{"compound": "PtCu2", "space_group": "I4/mmm", "system": "(001) surface, 4.9 Å film", "method": "LDA", "density of states within about 0.2 eV of the Fermi level [states/eV per atom]": 0.490}
{"compound": "SnSi3", "space_group": "R3m", "system": "(11-20) surface, 12.2 Å film, hydrogen-capped", "method": "HSEsol", "electron affinity [eV]": 3.47}
{"compound": "MnP-type NiSi", "space_group": "Pnma", "system": "(100) surface, 10.4 Å film", "experiment": "NiSi (Pnma): work function = 4.82 eV", "method": "revPBE", "work function [eV]": 4.62}
{"compound": "ordered Zr0.5Ti0.5Si", "system": "(010)-oriented film, about 14 Å thick (on the ordered crystal's own axes)", "method": "r2SCAN", "work function [eV]": 2.56}
{"compound": "L11 NiCu", "system": "(10-10) surface, 5.7 Å film", "method": "LDA", "density of states within about 0.2 eV of the Fermi level [states/eV per atom]": 1.296}
{"compound": "K2AgBi", "space_group": "Cmcm", "method": "HSE06@PBE", "calculated band gap [eV]": 1.18}
{"compound": "MgCuAl2", "space_group": "Cmcm", "system": "(001) surface, 14.1 Å film", "method": "LDA (VWN)", "remark": "doubtful: it includes the strain energy of another functional's geometry", "surface energy [J/m2]": 1.65}
{"compound": "TaWMo", "space_group": "I4mm", "system": "V_Ta^0 defect, 27-atom cell", "method": "PBEsol", "density of states within about 0.4 eV of the Fermi level [states/eV per atom]": 0.639}
{"compound": "NbSSe", "space_group": "R3m", "method": "LDA", "density of states within about 0.2 eV of the Fermi level [states/eV per atom]": 0.890, "mean Fermi velocity [10⁵ m/s]": 2.316}
{"compound": "ordered MoSe1.25S0.75", "system": "ultrathin sheet", "method": "PBEsol", "lattice constant a [Å]": 6.434, "lattice constant b [Å]": 11.13, "mean distance to the nearest neighbour [Å]": 2.441, "height between the outermost atoms [Å]": 3.417, "mean distance from Mo to its 6 nearest neighbours [Å]": 2.469}
{"compound": "ordered PbS0.8Se0.2", "space_group": "I4/mmm", "system": "(110) surface, 8.8 Å film", "method": "LDA", "ionization energy [eV]": 4.55}
{"compound": "thortveitite-type In2Si2O7", "system": "V_Si^0 defect, 33-atom cell", "method": "PBE", "mean outward shift of the defect site's first shell of neighbours [Å]": 0.088, "largest shift of a host atom [Å]": 0.463}
{"compound": "SnSi2Ge3", "space_group": "P3m1", "system": "(11-20) surface, 4.1 Å film, hydrogen-capped", "method": "WC", "calculated smallest direct gap [eV]": 2.130}
{"compound": "alpha-quartz GeO2", "system": "(0001) surface, 5.8 Å film", "method": "PBE", "electron affinity [eV]": 6.16}
{"compound": "Pd3Cu", "space_group": "I4/mmm", "system": "(100) surface, 7.6 Å film", "method": "PBEsol", "surface energy [J/m2]": 1.89}
{"compound": "KNa2AsO4", "space_group": "I-42m", "system": "(100) surface, 11.5 Å film", "method": "r2SCAN", "surface energy [J/m2]": 0.58}
{"compound": "ordered Cd0.5Zn0.5Te", "space_group": "P3m1", "method": "PBE", "formation energy [eV/atom]": -0.44}
{"compound": "SnGe", "space_group": "F-43m", "system": "(110) surface, 4.3 Å film, hydrogen-capped", "method": "PBEsol", "electron affinity [eV]": 3.39}
{"compound": "Al6As5P", "space_group": "Cm", "method": "PET-OMat-S (machine-learned potential)", "volume [Å³/atom]": 23.1}
{"compound": "Ge5Si2C5", "space_group": "Pm", "system": "neutral C vacancy (site 5 of 5), 24-atom cell", "method": "GFN1-xTB (tight binding)", "density of states within about 0.4 eV of the Fermi level [states/eV per atom]": 0.174}
{"compound": "HfZrNbN3", "space_group": "P3m1", "method": "LDA", "density of states within about 0.2 eV of the Fermi level [states/eV per atom]": 0.339}
{"compound": "ordered Hg0.5Cd0.5S", "space_group": "P63mc", "system": "Se_S defect (next to 3 Cd and 1 Hg), 1 in 16", "method": "PBEsol", "substitution energy [eV]": 0.12}
{"compound": "NaC", "space_group": "I41/acd", "system": "(110) surface, 4.7 Å film", "method": "PBEsol", "ionization energy [eV]": 4.65}
{"compound": "ordered Sn0.5Ge0.5Te", "space_group": "Pmn21", "method": "LDA", "density of states within about 0.4 eV of the Fermi level [states/eV per atom]": 0.092}